## H-terminated Si(100)-(2×1) (one H per dimer atom), etch step (*Si)2(*SiH)SiCl + H2O(g) → (*Si)2SiCl(OH) + *SiH2 (H2O breaking the Si-Si dimer bond), A_cell = 1.18 nm²
transition-state theory on HSE06-D3(BJ)//r2SCAN+rVV10 results
remark: r2SCAN+rVV10 missed its lab check on barriers
base-10 logarithm of the reaction rate in s⁻¹ per unoccupied site, starting from the gaseous reactant at 1 Torr and 25 °C: -16.4
base-10 logarithm of the reaction rate in s⁻¹ per unoccupied site, starting from the gaseous reactant at 1 Torr and 250 °C: -8.4
base-10 logarithm of the reaction rate in s⁻¹ per unoccupied site, starting from the gaseous reactant at 1 Torr and 600 °C: -4.0
log10 k (k in s⁻¹, reaction from the adsorbed state, 25 °C): -9.9
log10 k (k in s⁻¹, reaction from the adsorbed state, 250 °C): -0.9

## amorphous SiO₂ with a surface OH density of 4.1 nm⁻², etch step (*O)2SiF2 + H2S(g) → (*O)SiF2(SH) + *OH (H2S breaking the Si-O back bond; once the site has reacted with 1 HF), Si site, starting coordination 2 F (1.57, 1.58 Å) + 2 O (1.60, 1.61 Å), rupture of the 1.61 Å bond, lateral cell area 1.45 nm²
transition-state theory on RPBE//r2SCAN+rVV10 results
remark: r2SCAN+rVV10 missed its lab check on barriers; one patch of a glass that a learned potential made; one site of one small amorphous model; the surface is metastable, as it has a lower form
base-10 logarithm of the reaction rate in s⁻¹ per unoccupied site, starting from the gaseous reactant at 1 Torr and 25 °C: -27.6
base-10 logarithm of the reaction rate in s⁻¹ per unoccupied site, starting from the gaseous reactant at 1 Torr and 250 °C: -15.0
base-10 logarithm of the reaction rate in s⁻¹ per unoccupied site, starting from the gaseous reactant at 1 Torr and 600 °C: -8.1

## Si0.5Ge0.5(100)-(2×1), with one F on each dimer atom, etch step (*Ge)2(*GeF)SiF + HF(g) → (*Ge)(*GeF)SiF2 + *GeH (HF breaking the Si-Ge back bond), at the Si that starts bonded to F at 1.59, Ge at 2.38, Ge at 2.38 and Ge at 2.46 Å, whose 2.38 Å bond breaks, 1.22 nm² cell
transition-state theory on HSE06-D3(BJ)//r2SCAN+rVV10 with a ωB97M-V cluster correction results
remark: r2SCAN+rVV10 missed its lab check on barriers; one random arrangement of the alloy
base-10 logarithm of the reaction rate in s⁻¹ per unoccupied site, starting from the gaseous reactant at 1 Torr and 25 °C: -16.5
base-10 logarithm of the reaction rate in s⁻¹ per unoccupied site, starting from the gaseous reactant at 1 Torr and 250 °C: -8.2
base-10 logarithm of the reaction rate in s⁻¹ per unoccupied site, starting from the gaseous reactant at 1 Torr and 600 °C: -3.7
log10 k (k in s⁻¹, reaction from the adsorbed state, 25 °C): -14.6
log10 k (k in s⁻¹, reaction from the adsorbed state, 250 °C): -2.9
log10 k (k in s⁻¹, reaction from the adsorbed state, 600 °C): 3.3